Calculations on TaV (space group Pm-3m) with PBEsol yield a volume of 15.4 Å³/atom. Calculations on Sn_Ga (site 4 of 6) in monoclinic Ga6AsSb5 (space group Cm) (1/18 substitution) with LDA yield a computed gap between filled and empty levels of 0.000 eV. With PBE+D3(BJ), we obtain for a neutral Mg vacancy in MgInAlO4 (space group Imma) (28-atom cell) a net spin moment of the cell of 2 μB and a largest spin moment on one atom of 0.544 μB. With PBE0@PBE, we obtain for an isolated sheet of monoclinic SnPtS4 (space group C2/m) (2-layer) an electron affinity of 4.52 eV. Calculations on neutral V_Al (site 1 of 3) in rhombohedral ordered Ga0.5Al1.5O3 (space group R3) (supercell of 40 atoms) with PBEsol yield a net spin moment of the cell of 3 μB and a largest spin moment on one atom of 0.345 μB. Calculations on the (001) surface of tetragonal indium metal (space group I4/mmm) (slab thickness = 9.1 Å) with LDA (remark: doubtful: the k-mesh, or the interpolation on it, may be too coarse) yield a density of states within about 0.2 eV of the Fermi level of 0.564 states/eV per atom. With revPBE, we obtain for In2Ga2PSb2As (space group P1) (remark: doubtful: it includes the strain energy of another functional's geometry) a formation energy of -0.20 eV/atom. Calculations on neutral V_Mo (3-fold site) in trigonal HfMoN2 (space group P3) (supercell of 36 atoms) with r2SCAN yield a density of states within about 0.4 eV of the Fermi level of 0.268 states/eV per atom. With r2SCAN, we obtain for the (100) surface of tetragonal ordered ZnSe0.5Te0.25S0.25 (space group I-42m) (slab thickness = 8.5 Å) a surface energy of 0.91 J/m2. With LDA, we obtain for the (100) surface of B3N2P (space group Imm2) (6.9 Å film) an electron affinity of 4.70 eV. Calculations on Ge_Si (next to 1 Co, 6 Ni and 6 Si) in rhombohedral CoNi3Si4 (space group R3) (1/16 substitution) with PBE yield a lattice constant a of 6.370 Å, a lattice constant c of 7.777 Å, a mean distance from the doped site to its 13 nearest neighbours of 2.613 Å and a change in volume per atom of 0.931 %. With LDA, we obtain for monoclinic ordered YSc1.5In0.5N3 (space group Cm) a hole mass (harmonic mean over directions) of 0.521 m_e. With r2SCAN, we obtain for the (111) surface of vacancy-ordered double perovskite cesium chlorostannate (space group Fm-3m) (slab thickness = 11.9 Å) a surface energy of 0.08 J/m2. Calculations on rhombohedral scandium orthoaluminate (space group R32) with SevenNet-l3i5 (machine-learned potential) yield a shear modulus (Hill average) of 95.91 GPa, a Young's modulus (Hill average) of 247.4 GPa, an elastic constant C11 of 352.6 GPa, an elastic constant C12 of 154.4 GPa, an elastic constant C13 of 117.0 GPa and an elastic constant C33 of 295.5 GPa. As measured, ScAlO3 (perovskite, Pnma) has a shear modulus of 140 GPa (isotropic aggregate value). Calculations on the (010) surface of orthorhombic ordered Hf0.5Ti0.5Si2 (space group Amm2) (slab thickness = 5.4 Å) with RPBE (remark: doubtful: it includes the strain energy of another functional's geometry) yield a surface energy of 1.93 J/m2. Calculations on neutral V_In (3-fold site) in rhombohedral In2CTe (space group R3m) (biaxially strained by -1% in the (0001) plane (ordered-cell indices), supercell of 28 atoms) with PBE+D3 yield a net spin moment of the cell of 2.938 μB and a largest spin moment on one atom of 0.830 μB.